Computed values

SnGeSi4N8 (R3m), neutral N vacancy defect (next to 1 Ge and 3 Si), 28-atom cell by r2SCAN+rVV10 (remark: doubtful) -> net spin moment of the cell 0.156 μB, largest spin moment on one atom 0.016 μB
BaCaTi2O6 (Amm2), Cs substituting for Ba, 1 in 4 by r2SCAN+rVV10 (remark: doubtful) -> net spin moment of the cell 0.458 μB, largest spin moment on one atom 0.033 μB
ordered Mg0.5Zn0.5O (P3m1), N at the O position (next to 3 Mg and 1 Zn), under +0.8% of biaxial strain in the (0001) plane, 16.7% N by rSCAN -> net spin moment of the cell 1 μB, largest spin moment on one atom 0.236 μB
barium lanthanum tantalum oxide (Ba2LaTaO6) (R-3), W at the Ta position, 1 in 4 by WC (remark: doubtful) -> net spin moment of the cell 0.500 μB, largest spin moment on one atom 0.245 μB
Mg2GeSiO6 (R3), neutral Ge vacancy defect, 40-atom cell by GGA-PBE -> net spin moment of the cell 3.999 μB, largest spin moment on one atom 0.470 μB
copper cobalt sulfide (CuCo2S4) (I41/amd), neutral Co-on-Cu antisite, 28-atom cell by LDA (remark: doubtful) -> net spin moment of the cell 0.000 μB, largest spin moment on one atom 0.000 μB
ilmenite-type LN (R-3), neutral Nb vacancy defect, 40-atom cell by GGA-PBE (remark: doubtful: the moment doesn't fit the electron count, so bands are partly filled on this k-mesh) -> net spin moment of the cell 2.014 μB, largest spin moment on one atom 0.451 μB
Au3AsS3 (R3c), Zn at the As position, 1 in 4 by GGA-PBEsol (remark: doubtful) -> net spin moment of the cell 0.022 μB, largest spin moment on one atom 0.001 μB
ordered Mo0.75W0.25S2 (Imm2), Bi at the Mo position (site 2 of 2), 1 in 6 by optB88-vdW (remark: doubtful) -> net spin moment of the cell 0.001 μB, largest spin moment on one atom 0.000 μB
MgCdSn2O6 (R3), Bi substituting for Sn (site 1 of 2), 1 in 8 by r²SCAN -> net spin moment of the cell 0.926 μB, largest spin moment on one atom 0.137 μB
hafnium tin selenide (Hf2SnSe6) (P-3m1), N at the Se position (site 1 of 3), 1 in 24 by PBE+D3(BJ) (remark: doubtful) -> net spin moment of the cell 0.330 μB, largest spin moment on one atom 0.054 μB
lutetium scandium tantalum oxide (LuScTa2O8) (P2), W at the Ta position (site 1 of 2), 1 in 4 by GGA-PBEsol -> net spin moment of the cell 1 μB, largest spin moment on one atom 0.658 μB
Y2Te2Se, As substituting for Te in a sheet, 1 in 14 by r2SCAN+D3(BJ)-ATM (remark: doubtful: the moment doesn't fit the electron count, so bands are partly filled on this k-mesh) -> net spin moment of the cell 0.556 μB, largest spin moment on one atom 0.116 μB
Zn6S4SeTe (P3m1), Al substituting for Zn (site 5 of 6), 16.7% Al by HSEsol (remark: doubtful) -> net spin moment of the cell 0.375 μB, largest spin moment on one atom 0.094 μB
GeBi2S2Te2, Br at the S position (6-fold site) in a sheet, 1 in 8 by GGA-PBE (remark: doubtful) -> net spin moment of the cell 0.000 μB, largest spin moment on one atom 0.000 μB
indium aluminum gallium oxide (InAl2GaO6) (R3), Ge at the In position, 1 in 4 by GGA-PBE -> net spin moment of the cell 0.924 μB, largest spin moment on one atom 0.274 μB
Na6Cl5Br (P2/m), Pb at the Na position (site 1 of 4), 1 in 12 by RPBE+D3 -> net spin moment of the cell 1 μB, largest spin moment on one atom 0.214 μB
wurtzite magnesium telluride, neutral Mg vacancy defect, under -0.75% of biaxial strain in the (0001) plane, 36-atom cell by B3LYP (remark: doubtful) -> net spin moment of the cell 2 μB
magnesium cadmium zinc oxide (Mg3CdZn2O6) (P3m1), Fe at the Zn position (site 1 of 2), 1 in 6 by LAK (remark: doubtful: the moment doesn't fit the electron count, so bands are partly filled on this k-mesh) -> net spin moment of the cell 4.335 μB, largest spin moment on one atom 3.854 μB
ScTaO4 (I-4m2), F substituting for O (next to 1 Sc and 2 Ta), 12.5% F by r²SCAN (remark: doubtful) -> net spin moment of the cell 0.279 μB, largest spin moment on one atom 0.109 μB
magnesium chromite (MgCr2O4) (I41/amd), Ag at the Mg position, 1 in 4 by GGA-PBEsol (remark: doubtful) -> net spin moment of the cell 0.000 μB, largest spin moment on one atom 2.640 μB
Ga2Al3AsSb4 (Cm), neutral Ga self-interstitial, 30-atom cell by PBE+D3(BJ) (remark: doubtful) -> net spin moment of the cell 0.341 μB, largest spin moment on one atom 0.015 μB
ruthenium disulphide (RuS2) (Pnnm), Mn at the Ru position, 1 in 8 by r2SCAN+rVV10 -> net spin moment of the cell 1 μB, largest spin moment on one atom 1.221 μB
indium gallium nitride (In2GaN3) (Imm2), neutral Ga vacancy defect, 30-atom cell by GGA-PBEsol -> net spin moment of the cell 3 μB, largest spin moment on one atom 0.434 μB